First-principles data

Q: What does DFT-PBE give for monoclinic ordered PbS<sub>0.8</sub>Se<sub>0.2</sub>(100) surface in C2/m (18.5 Å thick)?
A: The ionisation energy is 4.57 eV.

Q: What does r2SCAN+D3(BJ) give for trigonal HfTiSe<sub>2</sub>Te<sub>2</sub> in P3m1 (remark: doubtful)?
A: The density of electronic states g(E) within roughly 0.4 eV on either side of the Fermi level is 0.236 states/eV per atom.